Q: What does DFT (LDA) give for parallel-stacked bilayer GaS halfway between the AbbA BccB and AbbA CaaC stackings (compressed along the stacking direction at 4 GPa, stacking written bottom first, anions in caps) (remark: not checked against measurements)?
A: The energy or enthalpy relative to AbbA BccB stacking is 45.78 meV per unit cell and the vertical distance between the nearest atomic planes of adjacent layers is 2.730 Å.